Calculated properties

GGA-PBE run on Pd4Te5Se3 (P3m1, No. 156) finished: density of states within about 0.4 eV of the Fermi energy = 0.435 states/eV per atom
r²SCAN run on Ca3Ga8 (C2/m), Sn substituting for Ga (site 2 of 4), 1 in 24 finished: density of states within about 0.4 eV of the Fermi energy = 0.278 states/eV per atom
rSCAN run on Cu2OSe (P-4m2, No. 115), O-site F (F_O), 25% F finished: density of states within about 0.4 eV of the Fermi energy = 0.393 states/eV per atom
GGA-PBE run on Sn6As3I2Cl (C2/m, No. 12) finished: density of states within about 0.4 eV of the Fermi energy = 0.128 states/eV per atom
r²SCAN run on Li (Im-3m, No. 229), neutral C interstitial (C_i), 54-atom cell finished: density of states within about 0.4 eV of the Fermi energy = 0.424 states/eV per atom
LDA run on NaAlTe2 (sodium aluminum telluride) (Amm2, No. 38), neutral Al-on-Te antisite (Al_Te) (4-fold site), 36-atom cell finished: density of states within about 0.4 eV of the Fermi energy = 0.387 states/eV per atom
LAK run on intermetallic Hf5Ga3 (P6_3/mcm, No. 193), neutral vacancy on the Hf sublattice (V_Hf) (15-fold site), 32-atom cell (remark: doubtful: the average over energy may be far from the value at the Fermi level itself, and can even change the other way) finished: density of states within about 0.4 eV of the Fermi energy = 0.659 states/eV per atom
SCAN run on intermetallic Ba3Sr (Fm-3m, No. 225) finished: density of states within about 0.4 eV of the Fermi energy = 1.354 states/eV per atom
r2SCAN+D4 run on RbAu4In2 (I4/mcm), neutral Au-on-In antisite, 28-atom cell finished: density of states within about 0.4 eV of the Fermi energy = 0.288 states/eV per atom
r2SCAN+D3(BJ) run on ZrPt2Se6 (zirconium platinum selenide) (P-3m1, No. 164), Se-site As (As_Se) (site 2 of 3), 1 in 24 finished: density of states within about 0.4 eV of the Fermi energy = 0.184 states/eV per atom
GGA-PBE run on Ga4Al4PNSb6 (I-42m, No. 121) finished: density of states within about 0.4 eV of the Fermi energy = 0.110 states/eV per atom
PBE+rVV10L run on Co2NiSi6 (cobalt nickel silicide) (I4/mmm, No. 139), neutral Si-on-Co antisite (Si_Co), 45-atom cell finished: density of states within about 0.4 eV of the Fermi energy = 0.229 states/eV per atom
MS2 run on gamma′-AlCo3 finished: density of states within about 0.4 eV of the Fermi energy = 0.495 states/eV per atom, spin polarization near the Fermi level = -37.28 %, max. atomic spin moment ms = 1.370 Bohr magnetons
r²SCAN run on WMoS4 (tungsten molybdenum sulfide) (Cmmm, No. 65) finished: density of states within about 0.4 eV of the Fermi energy = 0.579 states/eV per atom
r²SCAN run on Sn2Si5C (P-42m) finished: density of states within about 0.4 eV of the Fermi energy = 0.220 states/eV per atom, maximum zone-centre phonon frequency ω_max of the modelled cell = 540.2 cm-1
GGA-PBEsol run on intermetallic Cu3ZnPd2 (P-3m1, No. 164) finished: density of states within about 0.4 eV of the Fermi energy = 0.355 states/eV per atom, unscreened plasma energy averaged over polarisation directions = 7.022 eV, ωp (basal plane) = 7.140 eV, ħω_p,c = 6.778 eV, (ρλ)_avg over directions = 8.349 10⁻¹⁶ Ω m², in-plane ρ0 × λ (⊥ c) = 8.157 10⁻¹⁶ Ω m²
GGA-PBEsol run on HfTi5N6 (hafnium titanium nitride) (P2/m, No. 10), Ti-site W (W_Ti) (site 3 of 3), 20% W finished: density of states within about 0.4 eV of the Fermi energy = 0.388 states/eV per atom
r²SCAN run on intermetallic LiYHfZr (P3m1, No. 156), neutral Li interstitial (Li_i), 36-atom cell (remark: doubtful: the cells may differ in a second way, such as a distortion that only some of them made, so their differences needn't come from the stated change) finished: density of states within about 0.4 eV of the Fermi energy = 0.946 states/eV per atom
PBE+D3(BJ) run on stage-2 LiC12 finished: density of states within about 0.4 eV of the Fermi energy = 0.127 states/eV per atom
LAK run on W2B (tungsten boride) (I4/mcm, No. 140), neutral vacancy on the W sublattice (V_W), under -2% of biaxial strain in the (001) plane, 24-atom cell finished: density of states within about 0.4 eV of the Fermi energy = 0.417 states/eV per atom
LAK run on intermetallic LiBi (P4/mmm, No. 123), Li-site Zn (Zn_Li), 6.25% Zn (remark: doubtful: differences from other cells or methods may come from unequal k-meshes, smearings or other settings) finished: density of states within about 0.4 eV of the Fermi energy = 0.318 states/eV per atom
GGA-PBEsol run on Rh3Si2 (rhodium silicide) (P-3m1, No. 164) finished: density of states within about 0.4 eV of the Fermi energy = 0.263 states/eV per atom
GGA-PBEsol run on FeCo2NiB2 (iron cobalt nickel boride) (Cm, No. 8) finished: density of states within about 0.4 eV of the Fermi energy = 1.020 states/eV per atom, spin polarization near the Fermi level = -42.04 %, max. atomic spin moment ms = 1.811 Bohr magnetons
LAK run on intermetallic Co3Ir (P6_3/mmc, No. 194), Ir-site Zn (Zn_Ir), 1 in 6 finished: density of states within about 0.4 eV of the Fermi energy = 0.716 states/eV per atom, spin polarization near the Fermi level = -64.81 %, total spin moment per cell = 39.1 Bohr magnetons, max. atomic spin moment ms = 2.052 Bohr magnetons